| compound | system | theory | remark | adsorbate net charge from Bader charge analysis [e] | change in work function due to adsorption [eV] | largest harmonic frequency of the adsorbed species [cm-1] |
|---|---|---|---|---|---|---|
| SiCl3 adsorbed on Si-terminated NiSi2(111) precovered with 13.0 Si per nm² | 1.15 nm² cell | rev-vdW-DF2 | the surface itself rearranges | -0.28 | 0.22 | 549 |